LAK + Landauer transport predicts that the F impurity in the coherent twin boundary (Σ3 [11̄0](111) symmetric tilt) of FCC Al (substituting for Al, 7.24 solute atoms per nm²) (remark: the same calculation in r2SCAN missed its lab check on pure metals' clean boundaries; the solute hardly binds there; the solute's site lies off the boundary plane; the solute changed the boundary's structure; may not be converged) has a solute-induced increase in specific grain boundary resistance of 0.899 fΩ m², a RA of 1.03 fΩ m², a R̄ of 58.6 % and a Landauer conductance per unit area of 0.5669 ×10¹⁵ S/m².
LAK + Landauer transport predicts that the fcc Ir Σ9 (221)[11̄0] symmetrical tilt grain boundary containing F (substituting for Ir, 1.13 solute atoms per nm²) (remark: the same calculation in r2SCAN missed its lab check on pure metals' clean boundaries; may not be converged) has a solute-induced increase in specific grain boundary resistance of 0.018 fΩ m², a RA of 0.693 fΩ m², a R̄ of 57.2 % and a Landauer conductance per unit area of 0.8251 ×10¹⁵ S/m².
PBEsol + Landauer transport predicts that the fcc Rh Σ9 (221)[11̄0] symmetrical tilt grain boundary containing Ag (substituting for Rh, 1.15 solute atoms per nm²) (remark: the same calculation in r2SCAN missed its lab check on pure metals' clean boundaries; may not be converged) has a solute-induced increase in specific grain boundary resistance of 0.023 fΩ m², a RA of 0.431 fΩ m², a R̄ of 49.1 % and a Landauer conductance per unit area of 1.141 ×10¹⁵ S/m².
r2SCAN + Landauer transport predicts that N at the Σ7 (321)[-111] symmetric tilt grain boundary in bcc W (interstitial, 1.06 solute atoms per nm²) (remark: this method missed its lab check on pure metals' clean boundaries; may not be converged) has a solute-induced increase in specific grain boundary resistance of 0.070 fΩ m², a RA of 1.24 fΩ m², a R̄ of 50.9 % and a Landauer conductance per unit area of 0.4087 ×10¹⁵ S/m².
r2SCAN + Landauer transport gives the Cu-decorated (001) Σ5 twist GB in BCC Mo (substituting for Mo, 1.01 solute atoms per nm²) (remark: this method missed its lab check on pure metals' clean boundaries; may not be converged) a solute-induced increase in specific grain boundary resistance of 0.010 fΩ m², a RA of 1.12 fΩ m², a R̄ of 58.2 % and a Landauer conductance per unit area of 0.5174 ×10¹⁵ S/m².
PBEsol + Landauer transport predicts that Ag substituting for Ru at the Σ3 (111)[11̄0] symmetric tilt grain boundary in CsCl-type RuAl (1.62 solute atoms per nm²) (remark: the same calculation in r2SCAN missed its lab check on pure metals' clean boundaries; the solute hardly binds there; the solute's site lies off the boundary plane; may not be converged) has a solute-induced increase in specific grain boundary resistance of -0.020 fΩ m², a RA of 1.47 fΩ m², a R̄ of 67.1 % and a Landauer conductance per unit area of 0.4554 ×10¹⁵ S/m².
r2SCAN + Landauer transport predicts that the Zn-decorated (0001) Σ7 twist GB in HCP Ru (substituting for Ru, 2.26 solute atoms per nm²) (remark: this method missed its lab check on pure metals' clean boundaries; the solute changed the boundary's structure; may not be converged) has a solute-induced increase in specific grain boundary resistance of 0.226 fΩ m², a RA of 0.853 fΩ m², a R̄ of 59.0 % and a Landauer conductance per unit area of 0.6916 ×10¹⁵ S/m².
LAK + Landauer transport predicts that W-for-Co substitution at the Σ5 (310)[001] STGB of fluorite-structured CoSi₂ (1.12 solute atoms per nm²) (remark: the same calculation in r2SCAN missed its lab check on pure metals' clean boundaries; a lower structure may exist; a lower, rearranged form isn't counted; may not be converged) has a solute-induced increase in specific grain boundary resistance of 0.42 fΩ m², a RA of 2.89 fΩ m², a R̄ of 69.5 % and a Landauer conductance per unit area of 0.2400 ×10¹⁵ S/m².
r2SCAN + Landauer transport predicts that Zn occupying the Al site at the (211) twin boundary in θ-CuAl₂ (2.71 solute atoms per nm²) (remark: this method missed its lab check on pure metals' clean boundaries; may include another fault beside the boundary; may not be converged) has a solute-induced increase in specific grain boundary resistance of 0.079 fΩ m², a RA of 0.993 fΩ m², a R̄ of 48.6 % and a Landauer conductance per unit area of 0.4891 ×10¹⁵ S/m².
r2SCAN + Landauer transport predicts that N impurity at the Σ17 (410)/[001] symmetric tilt boundary of fcc Cu (interstitial, 1.26 solute atoms per nm²) (remark: this method missed its lab check on pure metals' clean boundaries; may not be converged) has a solute-induced increase in specific grain boundary resistance of 0.184 fΩ m², a RA of 0.313 fΩ m², a R̄ of 26.2 % and a Landauer conductance per unit area of 0.8382 ×10¹⁵ S/m².
PBEsol + Landauer transport gives Co substituting for Al at the Σ11 (113)[1-10] symmetric tilt grain boundary in L12 Al3Sc (0.9 solute atoms per nm²) (remark: the same calculation in r2SCAN missed its lab check on pure metals' clean boundaries; the solute hardly binds there; the solute's site lies off the boundary plane; what a magnetic solute adds depends strongly on the functional; the functionals differ on the solute's moment; may not be converged; its magnetic state is unsure) a solute-induced increase in specific grain boundary resistance of 0.11 fΩ m², a RA of 1.83 fΩ m², a R̄ of 51.2 % and a Landauer conductance per unit area of 0.2803 ×10¹⁵ S/m².